Simulation summary

Al3PAsSb (space group Cm) by DFT-PBE => GH 38.56 GPa, VRH Young's modulus 96.38 GPa